Computed values

Formula; Case; Functional; Lowest Wiberg bond order from Co to the ligand's phosphoryl O; Highest Wiberg bond order from Co to the ligand's phosphoryl O; Lowest Wiberg bond order from Co to water; Highest Wiberg bond order from Co to water
aqueous [Co(C2H7O7P2)(H2O)4]²⁺; "octahedral, singlet, ligand bound by 2 phosphoryl O, protonated at alcohol O and phosphoryl O ×3; ligand, in any protonation state: 1-hydroxyethane-1,1-diphosphonate"; ωB97M-V/SMD//B3LYP-D4 with no outer waters; 0.36; 0.42; 0.32; 0.36